DFT results

| formula | system | method | result |
|---|---|---|---|
| product complex of the gas-phase protolysis Rh(MeCp)(chd) + CH3OH → Rh(CH3O)(chd) + MeCpH | singlet; MeCpH: 1-methylcyclopentadiene, chd: 1,3-cyclohexadiene | ωB97X-D3(BJ) | distance between the Rh and C atoms whose bond is broken in the reaction 2.23 Å; Rh-C Mayer bond order (bond broken by the reaction) 0.98; distance between the H and O atoms whose bond is broken in the reaction 4.48 Å; H-O Mayer bond order (bond broken by the reaction) 0.00; Rh–O distance (bond formed in the reaction) 1.96 Å; Mayer bond order of the new Rh–O bond made by the reaction 0.62 |
| gas-phase ligand exchange Rh(EtCp)(chd) + Al(CH3)3 → Rh(CH3)(chd) + Al(EtCp)(CH3)2 | chd: 1,3-cyclohexadiene | ωB97X-D3(BJ) | first reactant's reacting Rh–C bond length 2.21 Å; Mayer bond order in reactant 1 of the Rh–C bond involved in the reaction 1.84; q(Rh) (Hirshfeld, reactant 1) 0.33 e; reacting Al-C bond distance in reactant 2 1.96 Å; Mayer bond order in reactant 2 of the Al–C bond involved in the reaction 1.05; Hirshfeld charge of the aluminum atom in the second reactant 0.59 e |